Computed values

Task: estimate the r2SCAN+rVV10 result for the Nb3CoS6(0001) surface in #182.
Answer: vacuum work function 4.69 eV

Q: What does r2SCAN give for the (11-2) surface of Fe7Ni3 in C2/m?
A: The vacuum work function is 4.78 eV.

Q: What does r2SCAN give for the Ga6Pt7Sc4(2 1 1) surface in #229?
A: The vacuum work function is 4.00 eV.

Q: What does r2SCAN give for the MoLi3O4(0 1 1) surface in #59?
A: The vacuum work function is 2.88 eV.